Computed values

Crystal, Case, Method, Remark, "Energy relative to the stoichiometric interface (N2 reference at 0 K, uncorrected) [eV per N added]"
Pt(111)/Pca2_1-Hf0.5Zr0.5O2(111)/Pt(111) junction in short circuit, "6 cation planes thick, ordered alloy, fcc Pt strained to fit the film, abrupt single-domain model, polarization counted from cubic fluorite, with 1/2 N added for each outermost cation at its top interface, polarized away from the top interface", PBEsol with a finer k-mesh on r2SCAN+rVV10 geometries, not checked against measurements; an electrode reconstructed; an electrode reconstructed in the reference capacitor; includes any change in the interface's reconstruction, 0.81